With PBE, we obtain for the (100) face of PdNiGeSi [Pmn2_1, #31] (7.0 Å thick film) a work function φ of 4.52 eV.